Computed values

CeNi3 (P63/mmc) by r²SCAN+rVV10 -> net moment 0.00 μB per atom
Sc5Se6S2 (P21) by r²SCAN -> net moment 0.00 μB per atom
Li2ZnSiSe4 (No. 121) by r²SCAN+rVV10 -> net moment 0.00 μB per atom
MoIn26P27 (No. 216) by r²SCAN+rVV10 -> net moment 0.00 μB per atom
CuNbF8 (P21) by r²SCAN+rVV10 -> net moment 0.00 μB per atom
K7AgBiTa7O24 (No. 160) by r²SCANh -> net moment 0.00 μB per atom
ScRhO3 (R-3) by r²SCAN -> net moment 0.00 μB per atom
NaPO3NH3 (R-3) by r²SCAN+rVV10 -> net moment 0.00 μB per atom
BiCu2SbS4 (No. 6) by r²SCAN+D4 -> net moment 0.00 μB per atom
Ce2Ho3Pa3O16 (P-4m2) by HSE06 (remark: 4f moments left out) -> net moment 0.00 μB per atom
CaPd3O7 (No. 148) by r²SCAN+rVV10 -> net moment 0.00 μB per atom
AlSi3C3NF (No. 164) by r²SCAN+rVV10 -> net moment 0.00 μB per atom